First-principles data

formula, space group, system, functional, remark, result
surface reaction Al(N(CH3)2)Cl2(ads) → Al(N(CH3)2)Cl(ads) + Cl(ads) on aluminum-terminated NiAl(100), -, -, RPBE//rev-vdW-DF2, this method puts whole depositions too far uphill, reaction energy with each species adsorbed separately -0.23 eV
amorphous Ga-Zn oxide (Ga:Zn = 1:5), -, "O atom (bonded to 4 Zn; 3.31 Å from the defect) at an O vacancy (charge 0; the missing O was bonded to 4 Zn; nearest metals Zn at 1.5 Å, Zn at 1.5 Å, Zn at 1.9 Å, Zn at 2.4 Å and Zn at 3.4 Å)", LAK on r²SCAN geometries, such values missed their lab check; a learned potential made the glass, ¹⁷O NMR quadrupolar coupling parameter C_Q 2.19 MHz
bixbyite In2O3, Ia-3, "Tc on In's site, charge +2, spin 1, on the In site with 6 O at a mean 2.19 Å, about C2 symmetry", HSE06, -, total net spin on indium atoms 0.05 electrons; total net spin on oxygen atoms 0.38 electrons; total net spin on technetium atoms 1.57 electrons
alpha-quartz silicon dioxide, P3221, "(V_O–Mg_Si) defect complex, net spin 1 μB at charge -1 and 0 μB at charge -2, in a metastable form at charge -2", r2SCAN, such values missed their lab check, "E_rel (q = -1, from the q = -2 geometry) 1.57 eV; S (q = -1, from the q = -2 geometry) 40; ħΩ (charge -1, -1/-2 configuration coordinate) 33 meV; E_rel (q = -2, from the q = -1 geometry) 1.82 eV; S (q = -2, from the q = -1 geometry) 36; ħΩ (charge -2, -1/-2 configuration coordinate) 44 meV"
monoclinic hafnia, P21/c, point defect Si_Hf, r²SCAN with HSE06 band edges, the carriers may be the host's own; a charge may not be stable; a further charge may be stable, most positive stable charge 3 e
"ZB ZnS(110) at a coverage of 1 H2S per top-layer Zn (2/3 as H2S*, 1/3 as SH* + H*)", -, "band of the S-H stretch of SH bonded to Zn (mixed with the free S-H stretch of hydrogen-bonded SH2 bonded to Zn; one mode per cell), 1.2 nm² cell", r²SCAN+rVV10, rough for a hydrogen-bonded group, anharmonic frequency (Morse estimate) 2538 cm-1
pristine Al(111) slab, -, "band of the antisymmetric C-H stretch of CH3 bonded to N (4 modes per cell) at the reacting site after the step SiMe3* → SiMe2* + Me* (earlier: SiMe3(NMe2) dissociates at its bond to NMe2), 1.1 nm² cell", PBEsol, not checked against measurements; the product may have lower forms, absolute IR intensity A per cell (E-field perpendicular to the surface) 12 km/mol
Ti solute atom at a CSL interface of Cu(111) and Mo(110), -, "one solute atom per 1.11 nm², matched at 10:8 surface cells, rotated by 5.3°, Mo strained by 0.3% and -1.7%", r2SCAN, "not checked against measurements; an idealized interface, with no sites tried inside the Mo; the conductor would break within itself first", solute segregation energy from a bulk Cu substitutional site to the Mo fracture surface (negative = favourable) 0.00 eV
"PtSSe/SnS2 van der Waals bilayer in AbC CbA stacking, upper PtSSe layer with Se facing SnS2, S facing vacuum and Pt in between", -, "sites lettered from the bottom, anions in capitals, strained to a common lattice", rev-vdW-DF2, not checked against measurements; sensitive to the choice of valence shells, energy referenced to the AbC AcB stacking order 80.27 meV per unit cell; interlayer spacing d (between the facing atomic planes) 3.676 angstrom
La2Hf2O7 (amorphous), -, "reaction Hf-O + H2O → Hf-OH + H-O of one molecule with one Hf-O bond, at one 2.03 Å bond picked for a low transition state, with the attacked Hf bonded to 6 O, and the leaving O to 1 Hf and 3 La at angles of 87°, 95° and 96° to the bond", PBE0-D3(BJ) on r²SCAN+rVV10 geometries, a learned potential made the glass; the molecule falls apart with no barrier; the attacked bond doesn't fully break, computed Γ-point electronic gap of the cell in the reaction's final state 6.05 eV
bare Ta(110), -, "ordered monolayer of the amine C6H7N (R-NH2 → RNH2*, R = phenyl), 3.72 molecules per nm², 2 per cell", rev-vdW-DF2, "this kind of calculation missed its lab check; such tilts were far too large; a ring has leant over, and binds through its carbons", mean chain tilt from the substrate normal 59 °
the gas-phase dissociative ionization e⁻ + V(NtBu)H3 → V(NtBu)H2 + H⁺ + 2 e⁻, -, -, B2GP-PLYP-D3(BJ)//ωB97X-D3(BJ), not checked against measurements; spin-contaminated, thermochemical threshold Eth(0 K) 16.57 eV
a shorted capacitor of polar (Pca21) ZrO2 (001) between W(110) electrodes, -, "8 cation planes thick, bcc W strained to fit the film, abrupt single-domain model, polarization counted from cubic fluorite, with 1 O added for each outermost cation at its top interface, polarized toward the top interface, planes counted from the interface that the polarization points away from", r²SCAN+rVV10, not checked against measurements, out-of-plane polar shift between the cation and anion sublattices at cation layer 8 0.26 angstrom
monoclinic zirconium dioxide, P21/c, "(H_i–Ta_Zr) defect complex, in its lowest form at each charge", HSE06, the pair may not be bound; not checked against measurements, "change in defect formation energy at -1.5% volumetric strain under hydrostatic deformation, charge state +2, Fermi level at the VBM -70 meV; change in defect formation energy at +1.5% volumetric strain under hydrostatic deformation, charge state +2, Fermi level at the VBM 27 meV; ΔE_form (-2% biaxial strain, (001) plane, q = +2, EF at VBM) -224 meV; ΔE_form (+2% biaxial strain, (001) plane, q = +2, EF at VBM) 96 meV; change in defect formation energy at -1% strain under uniaxial stress along [100], charge state +2, Fermi level at the VBM -78 meV; change in defect formation energy at +1% strain under uniaxial stress along [100], charge state +2, Fermi level at the VBM 69 meV"
phosphosilicate glass with one P to eight Si (modelled as Si32P4O74), -, "reaction Si-O + CH3OH → Si-OCH3 + H-O of one molecule with one Si-O bond, lowest found in a search over such bonds", rev-vdW-DF2 on r²SCAN+rVV10 geometries, the same calculation in r2SCAN+rVV10 missed its lab check on reaction energies; the glass is a bond-switching model, "ΔrE relative to the infinitely separated molecule and glass, negative if exoergic -0.56 eV"
β-Si3N4(0001) functionalized with NH2 at 6.0/nm² and NH at 6.0/nm², -, "band of the wag of CH2 bonded to C and N (mixed with the umbrella of CH3 bonded to C; 2 modes per cell) at the reacting site before the step N-Hf(NH2)(NEtMe)2* + NH3 → N-Hf(NH2)2(NEtMe)* + HNEtMe (earlier: Hf(NEtMe)4 binds at N-H and loses NEtMe as HNEtMe, then NH3 replaces the grafted group's NEtMe with NH2, releasing HNEtMe), 1.5 nm² cell", PBEsol, "not checked against measurements; rough, from few k-points", IR intensity per cell summed over both in-plane directions 50 km/mol